Simulation summary

formula  space group  theory  remark  result
ordered Cd₀.₈₇₅Hg₀.₁₂₅S₀.₈₇₅Se₀.₁₂₅  R3m  r2SCAN  -  calculated Eg 0.60 eV
InBiSe₂  Cm  LDA  doubtful: it includes the strain energy of another functional's geometry  energy difference ΔE with respect to the R3m arrangement having 40% dissimilar-atom pairs -46.67 meV/atom